First-principles data

Ni₉Sn₂V (#123) | r²SCAN | Fermi-level DOS projected onto V 3d orbitals (per eV per V atom) 0.72 | Fermi-level DOS projected onto Ni 3d orbitals (per eV per Ni atom) 0.35 | Fermi-level DOS projected onto Sn 5s orbitals (per eV per Sn atom) 0.006 | Fermi-level DOS projected onto Sn 5p orbitals (per eV per Sn atom) 0.29
IS₄Ta (#15) | r2SCAN+rVV10 | Fermi-level DOS projected onto Ta 5d orbitals (per eV per Ta atom) 0.27 | Fermi-level DOS projected onto S 3p orbitals (per eV per S atom) 0.035 | Fermi-level DOS projected onto I 5p orbitals (per eV per I atom) 0.048
In₂La₃Sr (#25) | r²SCAN | Fermi-level DOS projected onto Sr 4d orbitals (per eV per Sr atom) 0.15 | Fermi-level DOS projected onto La 5d orbitals (per eV per La atom) 0.54 | Fermi-level DOS projected onto La 4f orbitals (per eV per La atom) 0.057 | Fermi-level DOS projected onto In 5s orbitals (per eV per In atom) 0.009 | Fermi-level DOS projected onto In 5p orbitals (per eV per In atom) 0.32
Mg3Ag5In (P63/mcm) | r²SCAN | Fermi-level DOS projected onto Ag 4d orbitals (per eV per Ag atom) 0.026 | Fermi-level DOS projected onto In 5s orbitals (per eV per In atom) 0.087 | Fermi-level DOS projected onto In 5p orbitals (per eV per In atom) 0.43